Formula; Space group; Case; Functional; Remark; Result
transition state in the aqueous cleavage of the Si-O bond of Si(CH3)3-OH (a cluster model of a low-k organosilicate) by acid hydrolysis with H3O⁺; -; "3 further explicit waters, etchant at 1 mol/L, direct path with no adduct; at this point: Si-O forms and Si-O breaks"; B3LYP-D4/C-PCM; -; "d(Si–O) for the bond to the leaving group 1.834 Å; imaginary frequency magnitude 72 cm-1; forming Si–O bond distance 2.736 Å; ∠(forming bond, bond to LG) 176 deg"
gas-phase oxidative addition Rh(C2H4)Cp + PH3 → RhH(C2H4)(PH2)Cp; -; -; r²SCAN-D4//ωB97X-D3(BJ); the same calculation in ωB97M-V missed its lab check on transition metals' reaction enthalpies; 298 K reaction enthalpy -151.0 kJ/mol
an O vacancy near the interface of amorphous ZrO2 on amorphous Al2O3; -; 0.1 Å into the amorphous Al2O3 from interface 1; HSE06; "one site in one model; a metastable level; the glass itself may hold the carrier; a nearby site is lower; a lower state of another sort isn't counted; this method missed its lab check"; Fermi level above the amorphous ZrO2 VBM at which charge states 0 and -1 have equal formation energy 4.38 eV
vapor-phase ligand metathesis of Ir(CH2CHCH2)(CO)3 with Zn(C2H5)2 giving Ir(C2H5)(CO)3 and Zn(CH2CHCH2)(C2H5); -; -; ωB97X-D3(BJ); -; "298 K reaction entropy at 1 bar 37.4 J/(mol K); ΔZPE_rxn -2.8 kJ/mol"
Al2O3/Al0.25Ga0.75N(0001) stack; -; "O vacancy (charge +2; 3.6 Å into the amorphous Al2O3 from the interface at the Ga face (0001) of Al0.25Ga0.75N; nearest its centre are Al at 2.1 Å, O at 2.2 Å and Al at 2.2 Å) in a stack"; PBEsol on HSE06 geometries; "atoms' shifts narrowly missed their lab check; one small model of the interface; the glass has partly ordered; includes a wider rearrangement of the stack"; "defect-induced initial-state ΔE_B(Al 2p) for one atom at a distance of 2.6 Å from the defect center 0.74 eV; defect-induced initial-state O 1s binding-energy shift for one atom 2.7 Å from the defect center (lower-valued of 2 site types at that distance) 1.00 eV; initial-state O 1s BE shift due to the defect for the atom with the higher of 2 distinct values 2.7 Å from its center 1.28 eV; defect-induced initial-state Al 2p binding-energy shift for one atom 2.8 Å from the defect center (lower-valued of 2 site types at that distance) 0.53 eV; initial-state Al 2p BE shift due to the defect for the atom with the higher of 2 distinct values 2.8 Å from its center 0.80 eV; defect-induced initial-state ΔE_B(O 1s) for one atom at a distance of 2.9 Å from the defect center 0.65 eV"
Si vacancy with 2 N in place of 2 C beside it near the interface of nitrided SiO2 on the polar faces of 4H-SiC; -; 3.2 Å into the 4H-SiC from interface 1, the Si face, (0001), of 4H-SiC against nitrided SiO2; r²SCAN; "one site in one model; the same calculation in HSE06 missed its lab check"; Fermi level above the 4H-SiC VBM at which charge states -1 and -2 have equal formation energy 1.83 eV
second intermediate in the aqueous cleavage of the Si-C bond of SiF3-CH2F (a cluster model of a low-k film, as made or after a plasma) by F⁻; -; "3 further explicit waters, etchant at 1 mol/L, associative path; at this point: adduct"; ωB97M-V/SMD//B3LYP-D4; -; "Si-C Wiberg bond order (bond to the leaving group) 0.67; intrinsic atomic orbital (IAO) charge on the Si center 1.89 e; q_IAO(leaving C) -0.38 e; WBI(Si–O, new bond) 0.36"
zinc-blende GaAs; -; As-site vacancy neighboring a Ga-on-As antisite defect (V_As–Ga_As), charge +2, spin 1/2, about Cs symmetry, nucleus: Ga with 1 Ga at 2.35 Å and 2 As at 2.43 to 2.44 Å, 2.35 Å from the atom with the most spin; r²SCAN on HSE06 geometries; "probably depends on the cell's size; the isotropic part lacks core polarization; in a test radical the isotropic part was over 25% off the all-electron value"; "isotropic hyperfine parameter a(⁶⁹Ga) -47.3 MHz; ⁶⁹Ga anisotropic hyperfine parameter b (A∥ = a + 2b) -0.94 MHz"
α-Al2O3; -; Y-for-Al substitution neighboring a C-for-Al substitution (Y_Al–C_Al), charge 0, spin 1/2, about C1 symmetry; r²SCAN on HSE06 geometries; -; "total aluminum spin population 0.04 electrons; total carbon spin population 0.67 electrons; total oxygen spin population 0.28 electrons; total yttrium spin population 0.01 electrons"
HfO2; Pca2_1; O self-interstitial neighboring a Zr-for-Hf substitution (O_i–Zr_Hf), charge +1, spin 1/2, about C1 symmetry, nucleus: O with 2 Hf at 2.04 to 2.15 Å and 1 Zr at 2.18 Å, 2.44 Å from the atom with the most spin; HSE06; "this charge is never the stable one; the electron may be partly the host's own"; "isotropic part of the ¹⁷O hyperfine tensor -5.08 MHz; uniaxial hyperfine constant b of the oxygen-17 nucleus (A∥ = a + 2b) -7.55 MHz; ¹⁷O C_Q 1.42 MHz; asymmetry parameter of the electric-field-gradient (EFG) tensor 0.79; net spin within the atom's Voronoi cell 0.042 electrons; net s-electron spin within the atom's projector augmented-wave sphere 0.001 electrons"
amorphous In-Ga-Zn oxide (In:Ga:Zn = 1:1:4); -; "O atom (bonded to 2 Ga and 1 Zn; 3.04 Å from the defect) at an O vacancy with one H 3.4 Å away (charge -1; as H on metal; the missing O was bonded to 1 Ga and 2 Zn; the metals nearest to the vacant site are Zn at 1.6 Å, Zn at 1.7 Å, Zn at 2.1 Å, Zn at 2.2 Å and Zn at 3.3 Å)"; r²SCAN; "such values missed their lab check; a learned potential made the glass; it may ionize in a larger cell; metals trap two of the electrons, and in HSE06 such forms are almost never as stable as charge +1; includes a lasting rearrangement of the glass"; "electric quadrupole coupling constant C_Q of the O-17 nucleus 4.55 MHz; EFG tensor asymmetry 0.44"
HCl on Al-terminated D0₂₃-ZrAl3(110); -; -; RPBE//rev-vdW-DF2; the same calculation in rev-vdW-DF2 missed its lab check; ΔE_ads (negative for stable adsorption) -0.04 eV